{"formula": "gas-phase protolysis Co(tmeda)Cl2 + CH3CH(CH3)OH → Co(CH3CH(CH3)O)(tmeda)Cl + HCl", "case": "tmeda: tetramethylethylenediamine", "xc": "collision-limit rate theory on PW6B95-D3(BJ)//ωB97X-D3(BJ)", "remark": "the same calculation in ωB97M-V missed its lab check on rates; no saddle was found, and the real rate may be far lower", "log10 of an upper bound on the rate constant in cm³ molecule⁻¹ s⁻¹ (100 °C, high-pressure limit)": -23.7, "log10 of an upper bound on the rate constant in cm³ molecule⁻¹ s⁻¹ (200 °C, high-pressure limit)": -21.2, "log10 of an upper bound on the rate constant in cm³ molecule⁻¹ s⁻¹ (300 °C, high-pressure limit)": -19.5, "log10 of an upper bound on the rate constant in cm³ molecule⁻¹ s⁻¹ (400 °C, high-pressure limit)": -18.3}
{"formula": "hydroxyl-covered (0001) face of alpha-Al2O3 with 15.3 bridged OH groups/nm²", "case": "those unreacted O-H bonds that were held in place (11 per cell) around the step O-H* + O-HfCl3* → (O)2HfCl2* + HCl (earlier: HfCl4 binds at O-H and loses Cl as HCl), 1.4 nm² supercell", "xc": "finite-field PBEsol", "remark": "not checked against measurements; the product may have lower forms; each bond is taken as a local mode", "summed infrared intensity of their stretches (after the step, field normal to the surface) [km/mol]": 54}